At the HSE06+D3(BJ) level, cadmium thioaluminate (CdAl₂S₄) [R3̄m, no. 166] (with the lattice vectors of MgAl₂S₄) shows a min. optical phonon freq. at Γ (imag. as negative) of 48.55 cm^-1. At the HSE level, AlCuLa [P4/nmm, no. 129] shows a min. optical phonon freq. at Γ (imag. as negative) of 93.14 cm^-1.